Computed values

## S-covered Ru(10-10) at a coverage of 1.1 S atoms/nm², starting from the clean surface, surface unit cell of 0.92 nm²
r2SCAN+rVV10 results
remark: from a provisional projection; r2SCAN+rVV10's magnetism here may be an artefact
mean S-Ru ICOHP for added S bonded to 4 Ru: -2.59 eV
ICOBI_avg (S–Ru) for added S with 4 S–Ru bonds: 0.42